DFT results

LuSc3S3O4 (space group Amm2); MACE-MPA-0+D3(BJ) (machine-learned potential) (remark: doubtful: the cell and its end members may not have kept one structure); alloy formation enthalpy from the Amm2 parent compounds Lu4S3O4 and Sc4S3O4 12.75 meV/atom
Lu3ScS3O4 (space group Amm2); optB86b-vdW (remark: doubtful: it includes the strain energy of another functional's geometry); alloy formation enthalpy from the Amm2 parent compounds Lu4S3O4 and Sc4S3O4 -4.652 meV/atom